Relaxed structures from a DFT study of these cases:
- C on O's site with added H near the interface of amorphous HfO2 on amorphous InGa3Zn2O8
- C on O's site near the interface of amorphous HfO2 on amorphous InGa3Zn2O8

They can include metastable forms and reference structures, such as a clean host or a free molecule. Learned potentials proposed many of the starting structures, and made any amorphous part.

A periodic cell (CGa30Hf40In10O159Zn20, charge -2), relaxed in r2SCAN:
260
Lattice="11 0 0 0 11 0 0 0 25.96" pbc="T T T"
O 6.265 8.457 0.034
Ga 0.933 4.854 0.149
O 0.717 1.355 0.38
Ga 1.837 9.394 0.548
O 4.301 0.015 0.653
O 4.548 5.774 0.782
O 0.492 8.143 0.841
O 10.326 5.854 0.9
O 3.458 8.482 0.925
Zn 4.83 1.901 0.994
In 9.815 2.486 1.101
O 7.776 9.983 1.283
O 1.867 5.543 1.643
Zn 7.363 0.879 1.676
O 7.212 5.884 1.711
Zn 7.111 8.006 1.778
In 9.848 9.82 1.804
O 1.103 10.403 1.945
Ga 1.461 1.321 2.137
O 6.272 2.657 2.129
Zn 5.731 4.605 2.087
Ga 4.535 9.8 2.087
O 3.21 2.061 2.18
Ga 0.535 6.796 2.236
O 9.402 0.886 2.449
O 0.635 3.068 2.366
O 9.039 7.787 2.362
In 3.497 6.796 2.495
O 8.951 3.772 2.56
Ga 8.901 5.664 2.573
Zn 2.668 3.872 2.699
O 5.818 0.085 2.918
O 5.266 8.112 2.877
O 1.727 7.886 3.135
O 4.26 4.926 3.393
O 10.613 5.837 3.532
O 3.389 10.204 3.486
Zn 7.592 2.903 3.627
Zn 4.106 1.043 3.724
Ga 1.541 9.693 3.732
Ga 0.166 4.103 3.863
O 10.325 9.685 3.963
O 1.19 0.796 4.058
O 8.203 6.084 4.344
Ga 6.788 10.71 4.42
In 10.095 0.828 4.508
O 1.897 4.329 4.534
In 9.092 7.995 4.513
Ga 5.496 7.929 4.742
O 7.138 8.952 4.688
O 8.014 1.09 4.859
O 3.476 6.938 4.862
O 10.264 3 5.019
O 6.607 3.637 5.064
O 3.661 2.082 5.22
Ga 3.453 5.098 5.168
Ga 7.238 5.23 5.625
O 1.627 9.35 5.58
O 5.815 0.371 5.832
O 5.898 6.475 5.752
In 1.886 1.352 5.993
Zn 5.041 3.005 6.136
Ga 2.78 8.07 6.118
O 4.586 8.755 6.302
O 9.816 7.946 6.44
O 10.818 0.417 6.576
Ga 7.387 1.268 6.697
Zn 0.026 9.411 6.698
Ga 10.435 3.502 6.788
O 4.037 4.603 6.851
Ga 4.72 10.482 6.988
O 10.568 5.257 7.19
O 3.018 0.098 7.337
O 1.071 2.773 7.276
O 7.949 5.219 7.353
O 6.263 2.456 7.52
Zn 5.681 7.24 7.486
O 8.291 10.862 7.549
O 9.074 2.457 7.551
Ga 9.092 6.707 7.619
O 2.111 7.459 7.707
O 7.448 7.798 8.028
Ga 9.809 0.776 8.186
Zn 0.938 5.946 8.242
O 5.75 10.554 8.466
Ga 7.392 9.556 8.639
O 0.494 9.778 8.62
In 7.642 3.611 8.834
Ga 4.212 4.697 8.785
Zn 1.864 2.621 8.939
Ga 2.236 10.378 8.856
O 4.601 6.734 8.978
Zn 5.437 1.571 9.171
O 3.8 2.888 9.156
O 10.202 6.896 9.197
O 2.417 5.51 9.547
Ga 2.89 7.453 9.462
O 5.957 4.654 9.569
O 3.484 9.248 9.591
O 7.3 1.736 9.742
O 8.966 9.415 9.774
Ga 10.727 8.672 9.917
O 1.955 0.786 9.957
O 9.948 1.087 10.024
O 6.37 8.967 10.334
In 6.284 6.596 10.415
O 8.867 4.128 10.581
O 1.363 7.843 10.601
O 1.285 3.194 10.668
Ga 4.841 9.974 10.718
O 4.82 0.794 10.834
Ga 9.512 5.956 10.765
Ga 8.269 0.983 11.026
Zn 0.506 0.334 11.105
In 3.245 2.039 11.291
Ga 1.895 4.919 11.325
Ga 8.014 8.829 11.304
O 0.027 5.304 11.593
C 8.095 6.909 11.594
In 10.469 3.122 11.762
O 3.511 4.065 11.772
O 10.928 9.519 11.781
O 4.885 6.722 12.006
O 8.007 10.488 12.142
Zn 7.818 3.968 12.397
Ga 1 8.01 12.495
O 4.534 9.545 12.468
O 10.724 1.224 12.649
O 7.905 1.969 12.567
Ga 4.691 5.063 12.682
O 2.031 6.299 12.823
O 2.509 0.932 12.911
O 6.123 4.051 13.151
Zn 5.574 8.135 13.236
Zn 9.861 10.466 13.161
O 1.028 3.576 13.294
O 10.522 7.288 13.439
O 9.373 4.3 13.581
Zn 8.544 7.116 13.551
Zn 3.233 10.236 13.639
Hf 0.19 5.401 13.843
O 1.931 8.643 14.043
Hf 7.147 0.85 14.142
Hf 1.227 1.798 14.225
O 7.177 8.177 14.268
O 4.228 5.216 14.52
Hf 3.048 6.929 14.697
O 8.713 10.661 14.693
O 5.369 1.866 14.879
O 4.68 7.982 15.024
O 0.423 10.979 15.123
Hf 5.581 3.873 15.191
O 10.518 2.374 15.279
O 1.64 5.582 15.306
O 6.05 10.457 15.265
O 8.008 2.037 15.462
O 2.449 2.523 15.614
O 7.255 4.842 15.613
O 3.061 10.569 15.553
O 10.184 5.587 15.652
Hf 9.109 3.887 15.753
Hf 9.691 0.753 16.064
Hf 6.367 8.547 16.146
Hf 4.673 0.484 16.333
Hf 1.32 9.481 16.253
O 7.921 7.26 16.57
O 2.529 7.633 16.603
O 10.906 7.918 16.726
Hf 0.714 6.059 17.035
O 0.177 3.859 17.189
O 5.361 4.02 17.181
Hf 2.025 3.013 17.438
O 10.34 10.25 17.408
O 5.465 7.183 17.524
O 6.143 1.199 17.628
O 8.563 4.255 17.707
Hf 6.975 5.655 17.722
O 7.586 9.621 17.68
O 4.931 9.836 17.749
Hf 9.147 8.299 17.804
O 9.519 1.712 17.889
O 3.644 1.752 17.913
O 2.201 9.931 17.947
O 2.345 4.939 18.018
Hf 3.705 8.091 18.332
O 1.137 1.537 18.53
Hf 5.435 2.785 18.826
Hf 10.11 3.539 18.9
O 10.816 5.701 18.922
O 8.247 6.759 18.947
O 1.742 7.514 19.079
Hf 6.566 10.875 19.12
Hf 10.27 0.306 19.17
Hf 2.833 0.358 19.337
O 6.286 4.673 19.515
O 10.202 8.371 19.582
O 3.942 6.462 19.656
O 7.078 2.046 19.827
Hf 1.872 5.624 19.922
O 4.797 0.888 19.994
O 8.501 10.683 19.992
O 3.464 9.392 20.07
O 0.935 3.775 20.186
O 0.918 10.707 20.238
O 10.046 1.948 20.411
O 4.28 3.409 20.418
O 9.057 4.43 20.4
Hf 9.533 6.436 20.523
Hf 1.01 8.715 20.552
O 6.255 9.699 20.848
O 2.509 1.503 21.098
Hf 4.846 5.324 21.116
Hf 7.602 3.315 21.266
O 0.481 6.72 21.324
O 8.189 7.693 21.428
Hf 0.707 2.208 21.464
O 2.76 5.574 21.74
Hf 4.505 9.026 21.847
Hf 8.176 9.643 21.775
O 10.341 9.454 21.942
Hf 4.319 1.978 21.984
O 5.368 7.164 22.02
O 6.696 4.945 22.054
O 2.389 8.415 22.125
O 6.299 2.139 22.519
O 4.386 10.938 22.532
O 9.18 5.748 22.611
O 8.755 2.774 22.883
O 4.315 3.944 22.892
Hf 7.27 6.723 23.006
O 0.596 3.431 23.051
Hf 1.731 6.754 23.07
O 0.513 0.919 23.21
O 7.096 8.803 23.422
O 8.732 10.751 23.47
Hf 10.739 10.147 23.737
Hf 9.789 4.265 23.773
O 3.254 1.687 23.992
O 0.44 8.21 23.971
O 4.286 8.898 24.031
Hf 7.177 2.24 24.408
O 3.161 6.333 24.427
O 0.366 5.779 24.474
O 5.837 5.975 24.516
Hf 4.007 10.838 24.554
O 6.158 0.338 24.735
Hf 1.366 2.147 24.65
Hf 4.218 4.48 24.753
O 8.4 6.899 24.831
O 1.968 10.328 24.945
O 8.119 4.019 24.969
Hf 7.553 9.929 25.106
O 5.504 3.026 25.407
O 2.401 3.813 25.448
Hf 10.248 7.354 25.358
Hf 4.654 7.454 25.403
O 10.753 3.484 25.484
O 9.675 9.454 25.477
Zn 7.323 5.532 25.811
O 8.301 1.385 25.889

A periodic cell (CGa30Hf40In10O159Zn20, charge +3, net moment 1 μB), relaxed in r2SCAN:
260
Lattice="11 0 0 0 11 0 0 0 25.96" pbc="T T T"
O 6.335 8.437 0.016
Ga 0.857 4.954 0.214
O 0.564 1.406 0.438
Ga 1.83 9.382 0.589
O 4.529 5.77 0.746
O 4.39 10.971 0.651
O 0.605 8.037 0.809
O 3.469 8.489 0.936
Zn 4.827 1.88 0.956
In 9.643 2.488 1.043
O 10.265 5.893 0.973
O 7.714 9.991 1.379
O 1.825 5.629 1.691
O 7.205 5.901 1.721
Zn 7.289 0.878 1.795
Zn 7.127 8 1.803
In 9.792 9.876 1.903
O 1 10.385 1.952
O 3.163 1.99 2.056
Zn 5.743 4.591 2.07
Ga 4.555 9.806 2.121
Ga 1.377 1.343 2.152
O 6.223 2.645 2.157
Zn 2.663 3.864 2.272
Ga 0.471 6.865 2.325
In 3.469 6.836 2.446
O 9.109 7.851 2.373
O 9.361 0.926 2.483
O 0.761 3.168 2.503
O 8.89 3.73 2.555
Ga 8.908 5.606 2.558
O 5.303 8.123 2.837
O 5.785 0.101 3.026
O 4.132 4.778 3.244
O 1.675 7.926 3.251
O 3.352 10.244 3.459
Zn 4.08 1.103 3.646
O 10.572 5.839 3.59
Zn 7.54 2.913 3.666
Ga 1.524 9.764 3.743
O 1.158 0.813 4.047
Ga 0.264 4.17 3.986
O 10.262 9.719 4.131
O 8.134 6.096 4.287
In 10.058 0.891 4.525
In 9.038 7.973 4.534
Ga 6.724 10.683 4.53
O 3.64 6.89 4.669
Ga 5.508 7.861 4.7
O 7.11 8.926 4.762
O 7.971 1.074 4.923
O 10.236 3.04 5.048
O 1.733 4.666 5.037
Ga 3.552 5.001 5.001
O 3.648 2.234 5.092
O 6.594 3.65 5.133
Ga 7.266 5.253 5.635
O 1.655 9.413 5.608
O 5.917 6.461 5.812
Ga 2.74 7.993 5.848
In 1.935 1.415 5.937
O 5.832 0.279 6.033
Zn 5.052 2.934 6.158
O 4.512 8.71 6.233
O 9.675 7.93 6.541
Zn 10.929 9.408 6.482
O 10.861 0.456 6.569
Ga 7.435 1.223 6.747
Ga 10.338 3.397 6.843
O 3.889 4.553 6.793
Zn 1.601 5.139 7.002
Ga 4.675 10.347 7.095
O 1.113 2.861 7.242
O 3.052 0.226 7.319
O 8.117 5.193 7.301
O 2.038 7.079 7.265
O 10.707 5.096 7.406
Zn 5.462 7.308 7.445
O 6.26 2.37 7.571
Ga 9.475 6.466 7.635
O 8.313 10.772 7.626
O 9.041 2.332 7.658
Ga 9.911 0.6 8.217
O 7.189 7.588 8.414
Ga 7.521 9.38 8.552
O 0.218 9.851 8.593
O 5.753 10.062 8.607
Ga 2.034 10.408 8.637
In 7.599 3.719 8.746
Ga 4.086 4.647 8.696
O 4.425 6.716 8.943
Zn 1.688 2.527 8.972
Ga 2.619 7.256 9.031
O 3.261 9.12 9.049
O 3.691 2.816 9.124
Zn 5.425 1.65 9.187
O 5.822 4.62 9.312
O 2.329 5.294 9.309
O 9.918 7.053 9.386
O 1.88 0.699 9.914
Ga 10.68 8.689 9.972
O 9.874 0.991 10.081
O 7.105 2.202 10.061
In 6.342 6.491 10.053
O 8.725 9.417 10.059
Ga 4.59 9.755 10.244
O 1.356 7.732 10.361
O 4.715 0.534 10.569
O 8.143 5.091 10.702
O 1.135 3.021 10.787
Ga 8.252 1.231 10.981
Ga 1.804 4.779 11.011
Ga 9.62 6.145 10.958
O 6.019 8.691 11
Zn 0.451 0.367 11.114
In 3.308 1.981 11.093
Ga 7.618 9.396 11.509
O 3.399 4.062 11.708
O 0.076 5.234 11.665
O 0.177 9.442 11.8
O 5.548 6.298 11.938
O 3.554 9.106 11.897
Ga 1.814 8.274 12.12
O 7.384 0.047 12.192
In 10.573 2.96 12.283
Zn 7.803 4.126 12.438
O 8.605 2.248 12.492
Ga 4.807 4.79 12.554
C 9.331 7.463 12.554
Zn 5.125 8.008 12.653
O 8.356 8.251 12.801
O 0.384 1.08 12.95
O 2.013 6.525 12.889
O 3.262 1.161 12.953
O 6.124 3.692 13.229
O 10.207 7.387 13.482
Zn 3.368 10.301 13.47
Zn 10.485 10.356 13.456
O 1.088 3.625 13.635
O 9.454 4.485 13.636
Hf 0.343 5.477 13.852
Hf 7.379 1.028 14.109
O 2.2 8.72 14.122
Hf 1.974 1.895 14.293
O 4.256 5.287 14.298
O 8.866 10.828 14.54
O 4.979 7.989 14.562
Hf 3.145 6.926 14.704
O 5.761 1.933 15.114
O 6.187 10.539 15.145
O 0.18 10.304 15.237
O 2.928 0.105 15.274
O 8.621 2.243 15.3
Hf 5.314 3.869 15.288
O 1.681 5.657 15.345
Zn 9.714 7.953 15.417
O 3.204 2.939 15.541
O 10.148 5.939 15.62
O 7.062 4.965 15.685
Hf 8.948 4.232 15.764
O 0.736 1.767 15.899
Hf 9.953 0.776 16.082
Hf 6.074 8.713 16.167
Hf 1.716 9.467 16.164
Hf 4.705 0.591 16.305
O 8.076 8.249 16.292
O 2.749 7.605 16.608
O 0.195 8.078 16.647
O 10.988 4.01 16.962
O 4.491 9.648 17.021
Hf 0.723 6.167 17.111
Hf 1.868 2.986 17.226
O 5.289 3.985 17.284
O 5.48 7.119 17.402
O 9.729 10.349 17.545
O 8.457 4.322 17.704
O 5.915 1.062 17.82
O 9.595 1.837 17.848
O 3.481 1.784 17.907
Hf 6.759 5.509 17.902
O 2.059 10.231 17.913
O 2.178 4.832 18.048
Hf 8.598 8.726 18.242
O 6.784 9.503 18.227
Hf 3.73 7.992 18.434
O 1.029 1.835 18.712
O 8.078 6.819 18.784
Hf 5.234 2.79 18.948
Hf 10.106 3.624 18.866
O 10.753 5.741 18.881
O 1.734 7.532 19.057
Hf 10.189 0.468 19.219
Hf 2.662 0.523 19.396
Hf 6.452 0.054 19.547
O 6.168 4.63 19.601
O 3.927 6.373 19.631
O 10.098 8.34 19.59
O 6.982 2.066 19.875
O 3.73 9.447 19.903
Hf 1.804 5.615 19.972
O 8.479 10.575 19.992
O 4.623 1.007 20.126
O 8.882 4.471 20.231
O 0.83 10.706 20.181
O 0.701 3.939 20.37
O 9.853 2.025 20.487
O 4.095 3.483 20.479
Hf 9.454 6.429 20.468
Hf 0.829 8.719 20.568
O 2.309 1.631 21.198
O 6.259 9.922 21.248
Hf 7.602 3.337 21.326
Hf 4.755 5.341 21.26
O 0.399 6.748 21.314
O 8.104 7.712 21.348
Hf 0.518 2.347 21.604
O 2.697 5.662 21.768
Hf 4.41 9.082 21.884
Hf 8.211 9.638 21.945
O 5.341 7.233 22.021
O 2.334 8.47 22.025
O 10.342 9.492 22.007
Hf 4.151 2.059 22.096
O 6.63 4.935 22.088
O 9.128 5.682 22.434
O 6.188 2.193 22.508
O 4.123 10.994 22.541
O 8.684 2.88 22.974
O 4.221 4.032 22.95
Hf 7.288 6.698 22.981
Hf 1.681 6.823 23.115
O 0.482 3.537 23.194
O 0.451 1 23.301
O 7.389 8.691 23.599
O 8.751 10.828 23.551
Hf 10.744 10.207 23.836
Hf 9.643 4.444 23.946
O 0.405 8.258 24.004
O 4.292 8.944 24.03
O 3.18 1.776 24.097
Hf 7.101 2.204 24.401
O 3.141 6.4 24.423
O 0.345 5.847 24.518
O 5.841 6 24.506
O 6.083 0.322 24.621
Hf 3.932 10.885 24.579
Hf 1.273 2.252 24.735
O 8.577 6.437 24.718
Hf 4.16 4.528 24.847
O 1.912 10.354 25.001
O 8.091 3.857 25.197
Hf 7.538 10.037 25.224
O 5.452 3.035 25.402
Hf 10.217 7.408 25.42
Hf 4.688 7.502 25.39
O 10.703 3.57 25.578
O 2.358 3.878 25.606
O 9.648 9.444 25.557
Zn 7.239 5.458 25.836
O 8.166 1.228 25.899

A periodic cell (CGa30Hf40In10O159Zn20, charge +4), relaxed in r2SCAN:
260
Lattice="11 0 0 0 11 0 0 0 25.96" pbc="T T T"
O 6.38 8.396 0.003
Ga 0.925 4.917 0.188
O 0.652 1.411 0.437
Ga 1.883 9.39 0.555
O 4.417 10.949 0.634
O 4.596 5.742 0.754
O 0.585 8.108 0.85
Zn 4.907 1.845 0.948
O 3.507 8.463 0.908
In 9.737 2.457 1.029
O 10.343 5.872 0.954
O 7.783 9.954 1.349
O 1.904 5.622 1.644
O 7.269 5.869 1.73
Zn 7.374 0.845 1.76
Zn 7.185 7.971 1.783
In 9.868 9.82 1.856
O 1.101 10.394 1.943
Zn 5.79 4.567 2.034
Ga 1.466 1.332 2.146
O 3.251 1.971 2.053
Ga 4.602 9.777 2.086
O 6.289 2.633 2.167
Zn 2.761 3.853 2.221
Ga 0.559 6.842 2.296
O 9.445 0.882 2.45
In 3.546 6.812 2.434
O 9.142 7.792 2.362
O 0.88 3.164 2.517
O 8.989 3.712 2.524
Ga 8.997 5.591 2.53
O 5.358 8.103 2.815
O 5.851 0.072 2.966
O 1.772 7.887 3.227
O 4.183 4.76 3.272
O 3.434 10.197 3.464
Zn 4.145 1.057 3.627
Zn 7.637 2.906 3.624
O 10.678 5.819 3.571
Ga 1.593 9.723 3.711
O 1.217 0.781 4.048
Ga 0.373 4.162 3.992
O 10.338 9.665 4.059
O 8.265 6.031 4.293
In 10.126 0.819 4.486
In 9.121 7.937 4.516
Ga 6.802 10.643 4.454
O 3.73 6.886 4.686
Ga 5.57 7.858 4.671
O 7.187 8.899 4.726
O 8.042 1.031 4.849
O 10.341 2.995 5.014
Ga 3.6 4.999 5.031
O 3.681 2.164 5.08
O 6.802 3.546 5.218
O 1.783 4.675 5.154
Ga 7.346 5.231 5.614
O 1.716 9.384 5.57
O 6.037 6.477 5.774
Ga 2.849 8.015 5.843
O 5.857 0.287 5.916
In 1.972 1.361 5.926
Zn 5.129 2.865 6.069
O 4.623 8.719 6.261
O 9.753 7.864 6.523
O 10.886 0.336 6.57
Ga 7.421 1.268 6.627
Zn 0.053 9.291 6.559
O 4.147 4.486 6.737
Ga 10.414 3.399 6.791
Ga 4.732 10.402 7.038
Zn 1.611 5.197 7.088
O 3.072 0.155 7.3
O 1.109 2.741 7.252
O 2.147 7.13 7.281
O 10.699 5.079 7.437
O 8.052 5.308 7.368
Zn 5.736 7.345 7.413
O 9.012 2.392 7.514
O 8.275 10.816 7.529
O 6.228 2.285 7.586
Ga 9.492 6.477 7.685
Ga 9.856 0.703 8.06
O 0.533 9.461 8.542
In 7.533 3.681 8.604
Ga 4.181 4.372 8.631
O 7.259 7.812 8.591
Ga 7.389 9.637 8.653
O 5.648 10.347 8.669
Ga 2.156 10.35 8.674
O 4.667 6.71 8.854
Zn 1.722 2.395 8.97
O 2.472 5.112 9.005
Ga 2.931 7.166 8.961
O 3.744 2.61 9.161
Zn 5.435 1.483 9.313
O 3.316 9.062 9.274
O 5.824 4.525 9.432
O 9.972 7.05 9.459
O 10.066 1.019 9.839
O 1.898 0.621 9.943
Ga 0.332 8.219 9.87
O 7.161 2.198 10.053
In 6.346 6.473 10.111
O 8.26 10.181 10.201
O 1.782 7.108 10.459
Ga 4.508 9.792 10.511
O 8.111 5.149 10.577
O 1.165 3.107 10.681
Ga 8.389 1.052 10.785
Ga 1.799 4.923 10.787
O 4.682 0.553 10.893
Zn 0.415 0.079 11.033
Ga 9.557 6.147 11.062
O 5.979 8.676 11.154
In 3.177 2.012 11.255
O 0.474 9.104 11.509
O 3.364 4.161 11.579
Zn 7.374 3.622 11.665
O 0.098 5.278 11.655
Ga 7.435 9.581 11.697
O 5.55 6.239 12.009
O 8.733 2.313 12.096
O 3.571 9.052 12.11
In 10.621 2.959 12.157
Ga 1.909 8.123 12.294
O 7.215 0.223 12.383
Ga 4.694 4.758 12.627
C 9.454 7.6 12.559
O 10.963 0.815 12.743
O 8.816 8.746 12.702
Zn 5.146 7.908 12.824
O 2.698 1.048 13.004
O 6.037 3.492 13.008
O 2.191 6.411 13.028
O 10.205 7.298 13.515
O 1.139 3.414 13.566
Zn 3.266 10.268 13.604
Zn 9.902 10.48 13.614
O 9.635 4.407 13.71
Hf 0.491 5.304 13.861
Hf 6.81 1.026 14.2
O 2.01 8.585 14.26
Hf 1.355 1.506 14.438
O 4.441 5.184 14.446
O 4.956 7.999 14.715
Hf 3.207 6.851 14.848
O 8.404 10.927 14.809
O 5.138 2.007 15.04
Zn 8.699 6.706 15.13
O 7.716 2.553 15.24
Hf 5.925 3.92 15.161
O 5.765 10.596 15.174
O 0.162 10.77 15.231
O 10.455 2.206 15.287
O 1.773 5.536 15.438
O 2.799 10.86 15.385
O 7.395 5.291 15.498
O 10.299 5.777 15.641
Hf 9.283 3.891 15.702
O 2.409 2.418 15.832
O 8.018 8.166 16.026
Hf 9.531 0.75 16.225
Hf 1.401 9.427 16.224
Hf 6.104 8.868 16.349
Hf 4.38 0.737 16.423
O 2.612 7.663 16.663
O 10.904 8.059 16.782
O 0.088 3.93 17.1
O 5.524 4.009 17.107
Hf 0.752 6.201 17.126
O 5.477 7.237 17.452
O 4.669 9.795 17.484
Hf 1.9 3.104 17.57
O 8.505 4.351 17.569
O 10.092 10.385 17.614
O 5.967 1.173 17.687
Hf 6.85 5.628 17.836
Hf 9.075 8.55 17.832
O 9.37 1.847 17.921
O 7.35 9.719 17.929
O 2.129 10.132 17.909
O 3.537 1.873 18.074
O 2.302 5.019 18.088
Hf 3.642 8.137 18.455
O 0.97 1.662 18.642
O 8.221 6.89 18.648
Hf 5.361 2.86 18.866
Hf 9.997 3.672 18.88
O 10.76 5.77 18.878
O 1.669 7.592 19.069
Hf 10.219 0.501 19.306
Hf 6.577 0.08 19.37
Hf 2.737 0.436 19.466
O 6.103 4.82 19.46
O 10.115 8.429 19.6
O 3.894 6.554 19.725
O 7.029 2.154 19.829
Hf 1.821 5.703 19.998
O 4.745 0.962 20.077
O 3.464 9.494 20.05
O 0.837 3.891 20.184
O 8.8 4.578 20.179
O 8.489 10.845 20.172
O 0.849 10.762 20.296
O 4.235 3.47 20.45
O 9.892 2.171 20.508
Hf 9.479 6.501 20.455
Hf 0.896 8.764 20.619
O 6.244 9.79 20.98
O 2.414 1.649 21.154
Hf 4.799 5.355 21.205
O 0.421 6.766 21.321
O 8.097 7.685 21.331
Hf 7.715 3.29 21.369
Hf 0.621 2.389 21.566
O 2.715 5.603 21.784
Hf 4.457 9.055 21.884
Hf 8.185 9.632 21.864
Hf 4.28 2.042 22.037
O 6.685 4.908 22.012
O 10.328 9.44 22.001
O 5.371 7.196 22.063
O 2.363 8.437 22.097
O 9.175 5.653 22.419
O 6.304 2.165 22.506
O 4.258 10.978 22.523
O 4.308 4.002 22.916
O 8.78 2.843 23.012
Hf 7.304 6.673 22.963
O 0.573 3.554 23.147
Hf 1.724 6.79 23.127
O 0.478 0.996 23.252
O 7.319 8.7 23.532
O 8.745 10.798 23.509
Hf 10.739 10.2 23.792
Hf 9.699 4.449 23.941
O 3.243 1.762 24.043
O 0.452 8.255 24.016
O 4.326 8.935 24.025
Hf 7.18 2.193 24.421
O 3.186 6.362 24.432
O 0.385 5.835 24.518
O 5.882 5.96 24.497
Hf 3.987 10.884 24.558
O 6.134 0.325 24.651
Hf 1.34 2.21 24.7
O 8.61 6.478 24.701
Hf 4.225 4.488 24.806
O 1.963 10.379 24.98
O 8.136 3.885 25.174
Hf 7.566 9.991 25.182
O 5.514 3.015 25.407
Hf 10.264 7.4 25.411
Hf 4.725 7.476 25.366
O 10.767 3.538 25.539
O 9.667 9.433 25.511
O 2.42 3.84 25.584
Zn 7.289 5.476 25.833
O 8.251 1.23 25.897
